r2SCAN meta-GGA predicts that an O atom (bonded to 2 In and 2 Zn; 3.14 Å from the defect) at interstitial H (charge +1; as a hydroxyl; nearest metals In at 2.5 Å, Ga at 2.5 Å, Zn at 2.5 Å, In at 2.5 Å and In at 3.0 Å) in a-InGaZnO4 (remark: not checked against measurements; a learned potential made the glass; without the cell's charged background, about 0.2 eV higher per unit of positive charge; with the core hole its sign may differ) has an initial-state O 1s core-level binding energy shift relative to the O average in the defect-free film of 0.56 eV and an initial-state contribution to the O 1s binding energy shift, referenced to the same atom with no defect present of 0.49 eV.